crystal & symmetry & theory & result \\
\hline
TiNiC & P$\bar{6}$2m, no. 189 & DFT-r2SCAN & C$_{11}$ 449 GPa; C$_{12}$ 185 GPa; C$_{13}$ 186 GPa; C$_{33}$ 435 GPa; C$_{44}$ 156 GPa \\
LaHfCu & P4/nmm, no. 129 & DFT-r2SCAN & unscreened Drude plasma frequency ħω_p 4.63 eV; minimum unscreened plasma energy over polarizations 2.39 eV; lowest volume plasmon energy E$_{p}$ 12.32 eV; quasi-static Q$_{LSPR}$ (−ε$_{1}$/ε$_{2}$) at 633 nm 0.37; fraction of incident sunlight absorbed by an opaque specimen 37 %; VLT (10 nm film) 26 % \\
Cs$_{2}$PbSnI$_{6}$ & P4/mmm, no. 123 & r2SCAN+rVV10 & mean Bader effective charge Q$_{B}$ of Cs 0.88 e; mean Bader effective charge Q$_{B}$ of Pb 0.98 e; mean Bader effective charge Q$_{B}$ of Sn 0.98 e; mean Bader effective charge Q$_{B}$ of I -0.62 e \\
Mg$_{2}$ZnSe$_{2}$S & Cmc2$_{1}$, no. 36 & DFT-r2SCAN & energy spacing of the two uppermost valence bands 0.00 eV \\
NaAgCdSe$_{2}$ & P3m1, no. 156 & r2SCAN+rVV10 shifted to the HSE06 gap & refractive index extrapolated to infinite wavelength 2.59; ion-clamped dielectric constant 6.69; index of refraction n for 589 nm light 2.68; static electronic birefringence 0.026; birefringence at a wavelength of 589 nm 0.044; threshold energy for direct absorption of 1 per micrometer 0.81 eV \\
CsAgB$_{2}$Br$_{8}$ & P$\bar{3}$, no. 147 & DFT-HSE06 & calculated band gap E$_{g}$ 4.65 eV \\
Sc$_{3}$OsC$_{3}$ & Cmcm, no. 63 & DFT-r2SCAN & N_3d(E$_{F}$) of Sc in states/(eV·Sc atom) 0.64; N_5d(E$_{F}$) of Os in states/(eV·Os atom) 0.72; N_2p(E$_{F}$) of C in states/(eV·C atom) 0.23 \\
Cs4AuI3 & Cmmm & DFT-HSE06 & calculated band gap E$_{g}$ 3.99 eV \\
Sc$_{4}$PTe$_{3}$ & Cmmm, no. 65 & DFT-r2SCAN & average Bader volume of Sc 12.1 Å3; average Bader volume of P 30.1 Å3; average Bader volume of Te 37.4 Å3 \\
ScIn2Br5 & C2/c & r2SCAN+rVV10 & minimum Sc–Br interatomic distance 2.60 angstrom; minimum In–Br interatomic distance 3.08 angstrom \\
chalcopyrite In$_{0.5}$Al$_{0.5}$As & I$\bar{4}$2d, no. 122 & r2SCAN+rVV10 & incompressibility 69 GPa \\
Pt8InGa2 & C2/m & DFT-r2SCAN & CIE L* 81; a* value 0.00; b* 5; C* (CIELAB color) 5 \\